Computed values

- tetragonal Rb2TeO2F4 [I4/m, #87]: DFT (PBEsol) formation energy -2.09 eV/atom
- monoclinic ordered Mg4AuCu2Al0.5Ga0.5 [P2/m, #10]: HSE06 hybrid DFT formation energy -0.22 eV/atom
- tetragonal Ir4MnCa2P3 [P-4m2, #115]: HSE06 hybrid DFT (remark: not the ground state) formation energy -0.84 eV/atom
- monoclinic ZnSb2 [P21/c, #14]: BEEF-vdW (remark: doubtful: it includes the strain energy of another functional's geometry) formation energy -0.03 eV/atom
- orthorhombic CdZn2CuTi3Si2 [Amm2, #38]: SG4 formation energy -0.35 eV/atom
- hexagonal NaRb2As [P63/mmc, #194]: DFT-LDA (remark: doubtful: it includes the strain energy of another functional's geometry) formation energy -0.37 eV/atom
- monoclinic Ga2AlLi3O6 [C2/m, #12]: SevenNet-0 (machine-learned potential) formation energy -2.25 eV/atom
- rhombohedral In5NAs3Sb [R3m, #160]: SG4 (remark: doubtful: it includes the strain energy of another functional's geometry) formation energy 0.09 eV/atom
- cubic GaCuRhTa [F-43m, #216]: DFT (PBEsol) formation energy -0.33 eV/atom
- Rh2PdAl3 [P4/mmm]: PET-OMAD-S (machine-learned potential) formation energy -1.02 eV/atom
- monoclinic ZnBeS2 [Cm, #8]: HSE06 hybrid DFT formation energy -1.06 eV/atom
- trigonal CeCs2Br6 [P-3m1, #164]: r2SCAN meta-GGA formation energy -2.12 eV/atom
- ZrSc7Si [Fmm2]: MS-B86bl (remark: doubtful: it includes the strain energy of another functional's geometry) formation energy -0.08 eV/atom
- monoclinic In5Pt [P21/m, #11]: r2SCAN+SOC (remark: doubtful: it includes the strain energy of another functional's geometry) formation energy -0.24 eV/atom
- Ba2Mn2AlIn5 [I4/mmm]: DFT (PBEsol) (remark: not the ground state) formation energy -0.15 eV/atom
- tetragonal ordered CsO4I0.5Br0.5 [I-4m2, #119]: WC (remark: doubtful: it includes the strain energy of another functional's geometry) formation energy -0.51 eV/atom
- Sr4Ni4SbAs3N2 [P1]: WC (remark: doubtful: it includes the strain energy of another functional's geometry) formation energy -0.73 eV/atom
- SnWMoSeS5 [Cm]: SOGGA (remark: doubtful: it includes the strain energy of another functional's geometry) formation energy -0.54 eV/atom
- NbV3S8 [Imm2]: rVV10 formation energy -1.03 eV/atom
- Ni3RhAg2Cu6 [I4mm]: r2SCAN meta-GGA formation energy 0.12 eV/atom
- monoclinic HfIn2Se3 [P21/m, #11], two-dimensional (2D) nanosheet, 1-layer slab: r2SCAN+rVV10 (remark: doubtful: it includes the strain energy of another functional's geometry) formation energy -0.86 eV/atom
- monoclinic ordered Sr2ZnSb0.5P1.5 [Cm, #8]: MACE-MPA-0 (machine-learned potential) formation energy -0.89 eV/atom
- orthorhombic BiSeCl (bismuth selenochloride) [Pnma, #62]: r2SCAN+D4 formation energy -0.80 eV/atom
- monoclinic VMo2S3Se3 [Cm, #8]: r2SCAN+D3(BJ) formation energy -0.90 eV/atom